ordered Ge0.625Sn0.375 (space group No. 156), ε_biax = -1% in the (11-20) plane by GFN1-xTB (tight binding) => strain energy per atom 1.712 meV atom⁻¹, average of the two in-plane principal stresses (tension taken as positive) -0.982 GPa
K4ZnP2 (space group No. 166), ε_biax = +1% in the (0001) plane by SevenNet-l3i5 (machine-learned potential) => strain energy per atom 0.877 meV atom⁻¹, average of the two in-plane principal stresses (tension taken as positive) 0.394 GPa
delafossite CuInO2 (space group R-3m), -1% uniaxial strain along [0001] by DFT (PBE) => strain energy per atom 1.040 meV atom⁻¹, tension-positive uniaxial stress -2.267 GPa
Ba2TiSnO6 (space group No. 123), under uniaxial strain of +2% in the [001] direction by PET-MAD-S 1.6 (machine-learned potential) => strain energy per atom 4.002 meV atom⁻¹, tension-positive uniaxial stress 4.614 GPa
ordered CdS0.5Se0.5 (space group No. 115), +3% equibiaxial strain in (110), other strain components zero by DFT (PBE) => strain energy per atom 13.83 meV atom⁻¹, average of the two in-plane principal stresses (tension taken as positive) 2.744 GPa
ordered Si2.5Ge0.5C2 (space group No. 119), +1.5% strain along [001], no Poisson relaxation by DFT (PBEsol) => strain energy per atom 2.716 meV atom⁻¹, tension-positive uniaxial stress 4.463 GPa
ordered Ba0.5Sr0.5HfO3 (space group No. 225), ε_biax = -1.2% in the (001) plane by r2SCAN meta-GGA (remark: doubtful) => strain energy per atom 5.540 meV atom⁻¹
ordered GaTe0.5S0.5 (space group No. 46), +1.5% equibiaxial strain in (001), other strain components zero by PET-OMat-S (machine-learned potential) => strain energy per atom 2.290 meV atom⁻¹, average of the two in-plane principal stresses (tension taken as positive) 0.878 GPa